At the r2SCAN + spin-orbit coupling level, electrons in C$_2$H$_2$BrN$_3$Zn (space group P2$_1$/c, no. 14) shows a peak thermoelectric power factor per relaxation time at 900 K of 11 ×10¹⁰ W/(m K² s).
At the DFT (r2SCAN) level, CaLa$_2$C (space group P$\bar{3}$m1, no. 164) shows a g(E$_F$) of 0.69 per eV per atom.
At the DFT (r2SCAN) level, Cs$_2$AuBrF$_8$ (space group Immm, no. 71) shows a modulus of the gold nuclear quadrupole coupling e²Qq/h of 197 MHz and an Au NQR frequency ν$_{NQR}$ (highest line) of 100 MHz.
According to r2SCAN+U with HSE06's shift, a-SiO$_2$-La$_2$O$_3$-CaO (14.8 mol% CaO and 13.6 mol% La$_2$O$_3$, balance SiO$_2$) (remark: a learned potential made the glass) has a calculated Tauc optical gap of 6.247 eV and a RI at 633 nm of 1.669.
At the r2SCAN + spin-orbit coupling level, CoPt$_4$ (space group I4/m, no. 87) shows a cobalt orbital moment m$_{orb}$ for S ∥ c of 0.059 μB, a platinum orbital moment m$_{orb}$ for S ∥ c of 0.082 μB, a Co orbital moment for magnetization along [110] of 0.043 μB and a Pt orbital moment for magnetization along [110] of 0.085 μB.
At the DD-RSH-CAM level, Sb on the Ga site in GaSb shows a ZPL of the conduction-band-to-defect transition (initial charge state +2) of 0.60 eV, a reorganization energy for electron capture by the q = +2 defect of 0.12 eV, a mean energy of the phonons coupled to electron capture by a center of charge +2 of 19 meV, an E$_{em}$ (radiative e⁻ capture, initial charge +2) of 0.49 eV and a free-to-bound emission linewidth at 300 K (electron capture in charge state +2) of 0.19 eV.
At the r2SCAN + spin-orbit coupling level, Co$_2$NiSi$_2$ (space group Pmma, no. 51) shows a magnetic anisotropy energy density of 0.072 MJ/m³ and a magneto-crystalline anisotropy energy E$_{MCA}$ of 0.025 meV per magnetic atom.
According to HSE06 + spin-orbit coupling, holes in CuHg$_2$GaTe$_4$ (space group I$\bar{4}$2m, no. 121) has a peak thermoelectric power factor per relaxation time at 300 K of 4.7 ×10¹⁰ W/(m K² s), a peak thermoelectric power factor per relaxation time at 600 K of 14 ×10¹⁰ W/(m K² s) and a peak thermoelectric power factor per relaxation time at 900 K of 26 ×10¹⁰ W/(m K² s).
At the r2SCAN+rVV10 with HSE06 band edges level, orthorhombic PdSe$_2$(001) on a trigonal Te(10$\bar{1}$0) substrate (remark: this method missed its lab check) shows a band offset CBM(PdSe$_2$) − CBM(Te) of -0.20 eV.
According to r2SCAN with HSE06 band edges, Al on Ge's site in Bi4Ge3O12 (space group I-43d) (in the growth that favours it most) (remark: further charges may be stable) has a formation energy with the Fermi level at midgap of 0.02 eV.
At the r2SCAN+rVV10 level, Na$_2$MgPaTe$_4$ (space group P2/m, no. 10) shows a Te 5p-band center vs. VBM (occupied states) of -2.39 eV.
According to r2SCAN + spin-orbit coupling, VNiAu (space group I4mm, no. 107) has a gold orbital moment m$_{orb}$ for S ∥ c of -0.002 μB, an orbital magnetic moment of vanadium with spins along the a axis of -0.007 μB and an orbital magnetic moment of gold with spins along the a axis of 0.007 μB.
According to r2SCAN with HSE06 band edges, a S atom occupying a F lattice site in PtF$_4$ (space group Fdd2, no. 43) (Wyckoff 16b, (x, y, z) = (0.12, 0.09, 0.26)) has an ε(0/-) − E$_v$ of 3.06 eV and an E$_c$ − ε(0/-) of 0.37 eV.
According to hybrid DFT (HSE06), Ru on Al's site in amorphous AlN (remark: this method missed its lab check in oxides; a learned potential made the glass) has a SD of vertical charge transition level from E$_{VBM}$ across defect sites (q: +3 → +2) of 0.63 eV, a SD of vertical charge transition level from E$_{VBM}$ across defect sites (q: +2 → +1) of 0.24 eV, a SD of vertical charge transition level from E$_{VBM}$ across defect sites (q: +1 → 0) of 0.27 eV, a SD of vertical charge transition level from E$_{VBM}$ across defect sites (q: 0 → +1) of 0.28 eV, a SD of vertical charge transition level from E$_{VBM}$ across defect sites (q: 0 → -1) of 0.36 eV and a SD of vertical charge transition level from E$_{VBM}$ across defect sites (q: -1 → 0) of 0.45 eV.
At the r2SCAN+rVV10 with HSE06 band edges level, P4/nmm BiOI(001) on I-42d AgAlTe2(103) (remark: this method missed its lab check) shows a band offset CBM(BiOI) − CBM(AgAlTe$_2$) of -1.58 eV.
At the r2SCAN+rVV10 with HSE06 band edges level, monolayer PbI2 on VTe2 (remark: this method failed a lab check: a barrier's change between two contacts, against spectra) shows an electron Schottky barrier of 0.485 eV.